DFT results

formula  space group  case  theory  remark  result  experiment
H8N2ClF  F-43m  -  DFT-HSE06  -  theoretical energy gap 7.1 eV  -
CsMg3ZnPAs2  Pmm2  -  DFT-HSE06  -  CBM effective mass 0.30 m_0  -
Y5CoLi4  P4/mmm  -  PET-OMat-S (machine-learned potential)  -  bulk modulus K 36 GPa  -
WFe2Zn  P4/mmm  -  DFT-PBEsol  -  formation enthalpy 0.1 eV per atom  -
K2VCl5Br  I4mm  on the lattice of Tl2VCl5Br  PBEsol+DMFT  -  largest long-lived d-shell local moment in the paramagnetic state 1.074 μ_B; largest instantaneous d-shell moment m_inst 1.680 μ_B  -
LiTaSe3  R3c  -  DFT-PBEsol  -  harmonic average of the effective mass of holes over crystal directions 0.322 m_0; Hill shear modulus 21.16 GPa; Hill-averaged Young's modulus 55.93 GPa; c11 84.77 GPa; c12 28.42 GPa  -
lanthanum yttrium oxide  Imma  (100) biaxial strain, ε = +1%  PET-OMat-S (machine-learned potential)  -  average volume per atom 16 Å³ per atom  -
Ag2CoSiTe4  I-4  -  DFT-r2SCAN  not the ground state  average volume per atom 29 Å³ per atom  -
ZrNbCN  P4/mmm  -  PET-OMat-S (machine-learned potential)  -  formation enthalpy -1.1 eV per atom  -
Zr4C2PSe  P-6m2  -  DFT-HSE06  -  c33 352.1 GPa; c44 148.0 GPa; Poisson's ratio (Voigt–Reuss–Hill average) 0.210; longitudinal sound speed in the polycrystalline material 7.256 km/s; vt (polycrystal) 4.395 km/s; θD from the mean sound velocity 575.0 K  -
SnGeSe3  P-31m  -  TASK  -  reflectance at 589 nm 30.42 %; 589 nm refractive index 3.275; extinction coefficient at 589 nm 0.741; 193 nm refractive index 1.934; extinction coefficient at 193 nm 2.361  -
HgZnSTe  R3m  -  optB88-vdW  without LO-TO splitting  maximum zone-center phonon frequency (no LO-TO splitting) 280 1/cm  -
HfZrGe2O8  C2/m  -  WC  doubtful: it includes the strain energy of another functional's geometry  formation enthalpy -2.5 eV per atom  -
In7P5As2  I-4m2  (100) biaxial strain, ε = +4.5%  B1WC  doubtful: the k-mesh, or the interpolation on it, may be too coarse  theoretical direct gap Eg,dir 0.278 eV  -
CoCu5Pd3  Imm2  -  SevenNet-0 (machine-learned potential)  -  average volume per atom 13 Å³ per atom  -
BeHg3S2Te2  R3m  -  MACE-MPA-0 (machine-learned potential)  -  bulk modulus K 46 GPa  -
Al2BN2As  P3m1  in the unit cell of Al2BN2P  rSCAN  -  average DOS within approximately ±0.4 eV of the Fermi level 0.138 states/eV per atom  -
LuAlH6  R-3m  P = 8 GPa  DFT (LDA)  doubtful  CBM effective mass 0.26 m_0  -
C6H8Cl2N2Ni  P2/c  at 3 GPa  r2SCAN+rVV10  -  theoretical direct gap Eg,dir 1.089 eV  -
Sr4AgAuO6  Cmcm  P = 20 GPa  DFT-PBEsol  doubtful: the result may have an error that comes from the set-up or the analysis  CBM effective mass 0.62 m_0  -
SrAuIn  Pnma  (001) plane strained biaxially by +2.25%, remaining dimensions unchanged  DFT-PBEsol  -  average DOS within approximately ±0.4 eV of the Fermi level 0.521 states/eV per atom; elastic strain energy 9.052 meV/atom; direction-averaged in-plane stress σip (positive for tension) 2.387 GPa  -
Ru2Mo2Si3Ge  P4mm  -  DFT-r2SCAN  doubtful: a label or description may not fit the structure that was computed  average distance from the Ru site to its first coordination shell 2.677 Å  -
Pt2B  P63/mmc  -  DFT-PBEsol  -  average volume per atom 13 Å³ per atom  -
Ba2Al2O5  Immm  -  DFT (LDA)  doubtful: it includes the strain energy of another functional's geometry  formation enthalpy -2.9 eV per atom  -
Mn2Fe4PdNi5  Pmm2  -  DFT-PBEsol  -  ρ_calc 9.024 g/cm3; mean distance to the closest neighbouring atom 2.445 Å; lattice parameter along the a axis 2.520 Å; unit-cell edge length b 3.540 Å; cell parameter along the c axis 15.12 Å; mean Pd-site bond distance (CN = 12) 2.604 Å  -
mercury(II) cyanamide  R-3m  -  DFT-PBEsol  -  formation enthalpy 0.5 eV per atom  HgCN2 (phase not stated): formation enthalpy 276 kJ/mol (298 K)
NbRu2CoAl2  Pmma  -  r2SCAN+rVV10  -  formation enthalpy -0.5 eV per atom  -
Sc5Co4In  P4/mmm  -  BLYP+SOC  -  theoretical energy gap 0.0 eV  -
orthorhombic Ti3Sn  -  P = 12 GPa  DFT-r2SCAN  -  average volume per atom 16 Å³ per atom  -
Ag2CoAl3  P4/mmm  -  PBEsol+DMFT  -  largest long-lived d-shell local moment in the paramagnetic state 0.353 μ_B; largest instantaneous d-shell moment m_inst 1.343 μ_B; quasiparticle mass renormalization 1.504  -
Hf3InP  Cmcm  [010] axis strained uniaxially by +1.6%  DFT-HSE06  -  theoretical energy gap 0.0 eV  -
Zr3Ni2Cu  P4/mmm  -  MS0  -  average DOS within approximately ±0.2 eV of the Fermi level 1.123 states/eV per atom  -